- AgY (Pm-3m), (110) surface, 12.7 Å film: GGA-PBEsol work function 3.38 eV
- SnSi2CGe2 (Imm2): PET-MAD-S 1.6 (machine-learned potential) energy of formation 0.18 eV per atom
- MoAl2 (P4/mmm), neutral Mo vacancy, 36-atom cell, Al-rich: GGA-PBE defect formation energy 1.72 eV
- RuIrCu6Al8 (Cmmm), Ni substituting for Cu (next to 8 Al and 6 Cu), 16.7% Ni: GGA-PBEsol density of states within about 0.4 eV of the Fermi level 0.225 states/eV per atom
- (0 0 1) CZn2 surface (#136), d_slab = 6.6 Å: r²SCAN calculated band gap 0.00 eV
- Ge3Si2Sn (#36): GGA-PBEsol shear modulus (Hill average) 46.73 GPa, Young's modulus (Hill average) 114.9 GPa, highest zone-centre vibration of the computed cell 399.3 cm⁻¹, energy of mixing from SiGe and SnGe in the P63mc structure 6.89 meV/atom, Poisson's ratio (Hill average) 0.229, Vickers hardness (empirical estimate) 7.056 GPa
- MgO2Zn (#47), Au replacing Mg (Au_Mg) (site 1 of 2), on 1 of 12 sublattice sites: revPBE net spin moment of the cell 1 μB, largest spin moment on one atom 0.449 μB
- In3Al6CN8 (P1), close pair: PBE+D3(BJ) (remark: doubtful: it includes the strain energy of another functional's geometry) interaction energy of the pair (negative for attraction) -0.871 eV
- (11-20) Ge2PbSi surface (#160), d_slab = 4.2 Å: GGA-PBE electron affinity 4.31 eV
- C6Si5Sn (#156), neutral Si-site vacancy (V_Si) (site 2 of 5), 48 atoms per supercell: GGA-PBEsol (remark: doubtful: the cell isn't fully relaxed) calculated widest gap near the Fermi level 0.652 eV, calculated gap between filled and empty levels 0.000 eV
- In2N4ScY (#47): r²SCAN calculated widest gap near the Fermi level 0.507 eV, calculated gap between filled and empty levels 0.507 eV
- CdMgO6Sn2 (#146), neutral Mg-site vacancy (V_Mg), 40-atom host supercell, chemical potentials taken from the elemental phases: GGA-PBE defect formation energy 8.94 eV
- (0 0 1) KNiS2 surface (#15), d_slab = 7.6 Å: AM05 work function 4.53 eV
- (11-20) AlInN2 surface (#156), d_slab = 5.0 Å: GGA-PBE electron affinity 4.46 eV
- NiO8Ta2Ti (#44), W replacing Ta (W_Ta) (site 2 of 2), on 1 of 6 sublattice sites: GGA-PBE lattice constant a 6.680 Å, lattice constant b 6.715 Å, lattice constant c 6.039 Å, mean distance from the doped site to its 6 nearest neighbours 1.950 Å, change in volume per atom -0.465 %
- Co3Fe4Ni3Pd2 (#150): PET-OMat-S (machine-learned potential) energy of formation 0.03 eV per atom
- Sn2GeSiO8 (Cmm2), neutral Sn vacancy (site 2 of 2), 24-atom cell: GGA-PBEsol mean outward shift of the defect site's first shell of neighbours 0.065 Å, largest shift of a host atom 0.109 Å
- indium monoiodide (InI) (#63), (0 0 1) face, d_slab = 7.0 Å: GGA-PBE ionization potential 5.23 eV
- silver(I) sulfide (Ag2S) (#63), (1 0 0) face, d_slab = 9.2 Å: r²SCAN+D3(BJ)-ATM ionization potential 5.98 eV
- (0001) hexagonal close-packed metallic rhodium surface, d_slab = 8.8 Å: GGA-PBEsol surface energy 2.39 J/m²
- tantalum monocarbide (TaC) (#186), N replacing C (N_C) (site 1 of 2), on 1 of 16 sublattice sites: r²SCAN (remark: doubtful) substitution energy -1.54 eV
- Ge6Si5Sn (#6), neutral interstitial O (O_i), 24-atom host supercell, chemical potentials taken from the elemental phases: LDA (remark: doubtful: it includes the strain energy of another functional's geometry) defect formation energy -2.83 eV
- GaIn2Sb3 (#156), neutral interstitial Li (Li_i), 24-atom host supercell, chemical potentials taken from the elemental phases: optB88-vdW (remark: doubtful: it includes the strain energy of another functional's geometry) defect formation energy -0.10 eV
- ThCr2Si2-type As2BaRu2, Ge replacing As (Ge_As), on 1 of 10 sublattice sites: GGA-PBE lattice constant a 4.213 Å, lattice constant c 12.20 Å, mean distance from the doped site to its 4 nearest neighbours 2.452 Å, change in volume per atom -0.182 %
- (0 1 0) N3Sc2Y surface (#71), d_slab = 6.9 Å: MACE-MPA-0+D3(BJ) (machine-learned potential) surface energy 1.68 J/m²
- AlB2-type molybdenum diboride, S replacing B (S_B), on 1 of 16 sublattice sites: LAK density of states within about 0.4 eV of the Fermi level 0.250 states/eV per atom
- MoO12Re3 (#123), neutral O-site vacancy (V_O) (site 5 of 5), 32 atoms per supercell: GGA-PBE density of states within about 0.4 eV of the Fermi level 0.261 states/eV per atom
- Pd3Sb4 (C2/m): GGA-PBE density of states within about 0.4 eV of the Fermi level 0.446 states/eV per atom
- (1 0 0) NTiZr surface (#31), d_slab = 4.7 Å: GGA-PBEsol density of states within about 0.2 eV of the Fermi level 1.002 states/eV per atom
- (11-20) C4GeSi3Sn2 surface (#160), d_slab = 3.4 Å: GGA-PBEsol ionization potential 4.78 eV
- B2Te5 (#87): HSE06+D3(BJ) calculated widest gap near the Fermi level 1.349 eV, calculated gap between filled and empty levels 1.349 eV
- ScInO3 (P63/mmc), neutral Sc-on-In antisite, 30-atom cell, from the pure elements: GGA-PBEsol (remark: doubtful: it includes the strain energy of another functional's geometry) defect formation energy -4.65 eV